First-principles data

6H-SiC (P63mc) (-1% biaxial strain in the (0001) plane) was studied in Tersoff (force field), where its energy relative to the unstrained structure equals 3.921 meV/atom and its direction-averaged in-plane stress σ_ip (positive for tension) equals -6.348 GPa.
AuCuSn8 (C222) (+1.6% [010] uniaxial strain, lateral dimensions fixed) was studied in DFT-PBE, where its energy relative to the unstrained structure equals 1.113 meV/atom and its longitudinal stress in uniaxial tension (+) or compression (−) equals 0.888 GPa.
InGaN2 (Pmn21) (+2% biaxial strain in the (001) plane, other dimensions held) was studied in DFT-PBE, where its energy relative to the unstrained structure equals 11.24 meV/atom and its direction-averaged in-plane stress σ_ip (positive for tension) equals 6.412 GPa.
Within EAM (force field), Fe4Co3Ni (Pmm2) (+2% biaxial (010) strain at constant perpendicular cell length) is found to have an energy relative to the unstrained structure of 9.319 meV/atom and a direction-averaged in-plane stress σ_ip (positive for tension) of 6.253 GPa.